Compound, Case, Functional, Remark, Mean internuclear distance r of the bonds taking part in the stretch [Å]
α-cristobalite SiO2(101) with 4.9 single silanols per nm², "band of the Si-O stretch of O bonded to Hf and Si (mixed with the Hf-O stretch of O bonded to Hf and Si; one mode per cell) at the reacting site after the step Hf-O-H* + TiCl4 → Hf-O-TiCl3* + HCl (earlier: HfCl4 binds at O-H and loses Cl as HCl, then H2O replaces the grafted group's Cl with OH, releasing HCl (three times)), 1.6 nm² cell", GGA-PBEsol, the product may have lower forms, 1.628